First-principles data

SnS-structured monolayer SiS, second-lowest form kept from a search in a 2×2 cell, on the polar form's lattice, space group Pc
functional: r2SCAN+rVV10
remark: not checked against measurements; only roughly relaxed, and may have returned to the polar or another known form
magnitude of the vacuum-level difference across it: 0.17 V
thickness d (outermost atomic plane to outermost atomic plane): 3.09 Å